B1 MgSe | r2SCAN+rVV10 | binding energy of a hydrogen-like donor 19.0 meV | orbital radius of a hydrogen-like donor 22.8 Å | static permittivity that screens a point charge 16.3
Ga2GeO5 (Pnnm) | r2SCAN meta-GGA | depth of the self-trapped hole's level 2.16 eV | hole self-trapping energy 0.929 eV